Simulation summary

According to r²SCAN+rVV10, GaN with dual cation substitution by Zn (16.7%) and Zr (16.7%) in the layered-hexagonal (h-BN-type) phase, layers held planar (-2% biaxial strain relative to the wurtzite phase's (0001) plane, one Ga32Zn8Zr8N48 SQS cell) has an effective CN of Ga of 3.1, an average bond length of Ga of 1.840 Å, an effective CN of Zn of 3.0, an average bond length of Zn of 1.890 Å, an effective CN of Zr of 3.9 and an average bond length of Zr of 2.036 Å.
According to r²SCAN+rVV10, planar-constrained hexagonal h-GaN with 33.3% of the cations replaced by Lu (0% biaxial strain relative to the wurtzite phase's (0001) plane, one Ga32Lu16N48 SQS cell) has an effective CN of Ga of 3.2, an average bond length of Ga of 1.880 Å, an effective CN of Lu of 4.2, an average bond length of Lu of 2.146 Å, an effective CN of N of 3.0 and an average bond length of N of 1.931 Å.
According to r²SCAN+rVV10, cubic zinc-blende GaN with 4.17% of the cations substituted by Mg and 4.17% by Sn (stress-free, Ga44Mg2Sn2N48 SQS supercell, one configuration) has an effective CN of Ga of 4.0, an average bond length of Ga of 1.947 Å, an effective CN of Sn of 4.0, an average bond length of Sn of 2.049 Å, an effective CN of Mg of 4.0 and an average bond length of Mg of 2.034 Å.
According to r²SCAN+rVV10, cubic zinc-blende GaN with 4.17% of the cations substituted by Be and 4.17% by Hf (stress-free, Ga44Be2Hf2N48 SQS supercell, one configuration) has an effective CN of Ga of 4.0, an average bond length of Ga of 1.945 Å, an effective CN of Hf of 4.0, an average bond length of Hf of 2.031 Å, an effective CN of Be of 4.0 and an average bond length of Be of 1.824 Å.